Simulation summary

[DFT (LDA)] AlB2N3 (Imm2, #44), (100) face, 6.8 Å thick (remark: doubtful: it includes the strain energy of another functional's geometry): surface energy = 2.2 J/m2
[PET-OMat-S (machine-learned potential)] PbSi2Ge3 (P3m1, #156), (11-20) face, 4.1 Å thick: surface energy = 0.7 J/m2
[r²SCAN+rVV10] AlBN2 (P3m1), (11-20) surface, 7.1 Å film (remark: doubtful: it includes the strain energy of another functional's geometry): surface energy = 1.4 J/m2
[PET-OMat-S (machine-learned potential)] SiC3 (R3m), (11-20) surface, 5.6 Å film: surface energy = 1.1 J/m2
[DFT (PBE)] rock-salt CsF, (110) face, 10.5 Å thick (remark: doubtful: it includes the strain energy of another functional's geometry): surface energy = 0.2 J/m2
[DFT (PBE)] ordered W0.75Mo0.25Si2 (Cmmm, #65), (010) face, 11.8 Å thick: surface energy = 2.5 J/m2
[DFT (PBE)] AlN (F-43m), (110) surface, 6.2 Å film (remark: doubtful: it includes the strain energy of another functional's geometry): surface energy = 2.3 J/m2
[DFT (PBE)] CuO (P42/mmc, #131), (101) face, 7.7 Å thick: surface energy = 0.6 J/m2
[PBE+D3(BJ)] Al3GaAs3Sb (Cm, #8), (010) face, 10.2 Å thick (remark: doubtful: it includes the strain energy of another functional's geometry): surface energy = 0.9 J/m2
[DFT (r2SCAN)] ordered Zr0.5Ti0.5Si (Pmn21, #31), (100) face, 3.7 Å thick (remark: doubtful: it includes the strain energy of another functional's geometry): surface energy = 2.0 J/m2
[PW91] delafossite CoPtO2, (11-20) face, 7.0 Å thick (remark: doubtful: it includes the strain energy of another functional's geometry): surface energy = 1.7 J/m2
[SevenNet-l3i5 (machine-learned potential)] Fe2As (P4/nmm), (001) surface, 11.6 Å film: surface energy = 0.5 J/m2
[DFT (PBE)] SnPb2Se2Te (Imm2, #44), (010) face, 6.2 Å thick (remark: doubtful: it includes the strain energy of another functional's geometry): surface energy = 0.1 J/m2
[rSCAN] Au (Fm-3m, #225), (001) face, 6.1 Å thick (remark: doubtful: it includes the strain energy of another functional's geometry): surface energy = 1.0 J/m2; vs measured: Au (Fm-3m): mean surface energy 1.4 J/m² (solid-vapor)
[DFT (PBEsol)] ilmenite-type SnZnO3 (R-3, #148), (10-11) face, 8.8 Å thick (remark: doubtful: it includes the strain energy of another functional's geometry): surface energy = 1.7 J/m2
[PET-OMat-S (machine-learned potential)] orthorhombic NiSi (Pnma, #62), (001) face, 8.3 Å thick: surface energy = 1.8 J/m2
[DFT (PBE)] Sn4GeSeTe4 (R3m, #160), (11-20) face, 8.7 Å thick (remark: doubtful: it includes the strain energy of another functional's geometry): surface energy = 0.2 J/m2
[RPBE] Ni2GeSi (P21), (100) surface, 4.5 Å film (remark: doubtful: it includes the strain energy of another functional's geometry): surface energy = 0.5 J/m2
[DFT (PBEsol)] NiCoFe2 (P4/mmm, #123), (110) face, 6.1 Å thick: surface energy = 2.3 J/m2
[PET-OMat-S (machine-learned potential)] BaPbSn2O6 (I-42m), (100) surface, 5.8 Å film: surface energy = 0.7 J/m2
[MACE-MPA-0 (machine-learned potential)] Co2Fe (Cmcm, #63), (001) face, 8.1 Å thick: surface energy = 2.1 J/m2
[DFT (r2SCAN)] CdGa4As4S (R3m), (11-20) surface, 8.0 Å film: surface energy = 0.6 J/m2
[DFT (r2SCAN)] In4NAs3 (R3m, #160), (11-20) face, 10.2 Å thick (remark: doubtful: it includes the strain energy of another functional's geometry): surface energy = 0.3 J/m2
[MACE-MPA-0 (machine-learned potential)] In2CuAgS4 (I-4, #82), (100) face, 14.0 Å thick: surface energy = 0.7 J/m2